At the LDA level, TaWSe<sub>4</sub> (P-6m2, No. 187) (remark: doubtful: it includes the strain energy of another functional's geometry) shows an E<sub>form</sub> of -0.70 eV per atom.
At the GGA-PBEsol level, Pd<sub>2</sub>GeSi (Pmn2<sub>1</sub>, No. 31) (remark: doubtful: it includes the strain energy of another functional's geometry) shows an E<sub>form</sub> of -0.55 eV per atom.